Calculated properties

Calculations on Fe5Zn3 in R-3m with r²SCAN yield a volume per atom of 12 A^3/atom. Calculations on Zn on Al's site in HgAl2Te4 in I-4 with the study of a defect (r²SCAN+rVV10, against HSE06's band edges, with one trapped carrier's self-interaction removed) yield a ΔEf of the defect at midgap under optimal growth conditions for its formation of 0.16 eV. With r²SCAN, we obtain for CdGd2Mg3 in P63/mmc (remark: the magnetic order is undecided) a magnetic moment per atom of 2.8 μB per atom. With r²SCAN, we obtain for SrCa4Pd2Sb in I4/mcm (no spin) a volumetric mass density of 4.22 g cm⁻³, a cohesive energy of 3.35 eV/atom and a DOS at the Fermi level of 0.411 per eV per atom. With an optimally tuned hybrid with spin-orbit coupling, we obtain for Ag2Ba2Se3 in R-3m a calculated band-gap energy of 2.7 eV. With r²SCAN, we obtain for GaTc2Ti3 in P4/mmm a magnetic moment per atom of 0.0 μB per atom. With r²SCAN, we obtain for FeTa24W7 in Fmmm a calculated band-gap energy of 0.0 eV. With r²SCAN, we obtain for the (211) surface plane of Cu2Hf2In in P42/mnm a specific surface energy of 1.9 J/m². With HSE, we obtain for AlNOZn in Pmc21 a calculated min. direct gap of 3.87 eV. Calculations on Co12Ge7Sc2 in P-6 with r²SCAN yield a compression modulus of 140 GPa. Calculations on PtYZn in Pnma with r²SCAN yield a volume per atom of 19 A^3/atom. With r²SCAN, we obtain for the (100) surface plane of C15 Pt2Sr (slab: large) a DFT-r2SCAN adsorption energy of atomic hydrogen of -0.829 eV.